DFT results

| Compound | Symmetry | Case | Functional | Result |
|---|---|---|---|---|
| V2WC3 | P-62c | lattice parameters set to V2WN3 values | rev-vdW-DF2 | electronic DOS in a window of about ±0.4 eV centered on the Fermi energy 0.717 states/eV per atom |
| Mn4Zn3Pd | Im-3m | - | r2SCAN | electronic DOS in a window of about ±0.4 eV centered on the Fermi energy 0.463 states/eV per atom; largest single-site spin moment (m_max) 3.712 Bohr magnetons |
| Pb2Si6C7Ge | P3m1 | (0001) plane strained biaxially by -3.6% | GFN1-xTB (tight binding) | electronic DOS in a window of about ±0.4 eV centered on the Fermi energy 0.206 states/eV per atom; energy difference ΔE with respect to the unstrained lattice 40.14 meV/atom; mean in-plane normal stress in the tension-positive convention -13.44 GPa |
| WTiS2Se2 | P3m1 | - | PBEsol | electronic DOS in a window of about ±0.4 eV centered on the Fermi energy 0.302 states/eV per atom |